First-principles data

Compound, System, Theory, Remark, Result
"Si(100)-2×1 covered by NH₂ and H (one each per dimer), same-side NH₂ arrangement along the dimer row", "reaction N-H* + SiMe3(NMe2) → N-SiMe3* + HNMe2 (first ligand exchange), 1.18 nm² simulation cell", ωB97M-V//r2SCAN+rVV10, not checked against measurements, "precursor-state adsorption energy before reaction (negative = bound) -0.54 eV; ΔE_rxn from the separated reactants to the separated products -0.40 eV; ΔE_rxn from the separated reactants to the adsorbed products, prior to desorption -0.84 eV; desorption energy of the gaseous product 0.44 eV"
α-cristobalite SiO₂(101) terminated by 4.9 non-geminal single silanol groups per nm², "reaction O-Mo(NtBu)2(NMe2)* + H2O → O-Mo(NtBu)2(OH)* + HNMe2 (co-reactant's ligand exchange; following O-H* + Mo(NtBu)2(NMe2)2 → O-Mo(NtBu)2(NMe2)* + HNMe2; the grafted Mo is bonded to one O of the surface), 1.63 nm² simulation cell", RPBE//r2SCAN+rVV10, not checked against measurements, "precursor-state adsorption energy before reaction (negative = bound) -0.29 eV; ΔE_rxn from the separated reactants to the separated products -0.08 eV; reaction energy for the lowest-energy site found, between separated reactants and separated products -0.32 eV; ΔE_rxn from the separated reactants to the adsorbed products, prior to desorption -0.09 eV; desorption energy of the gaseous product 0.01 eV"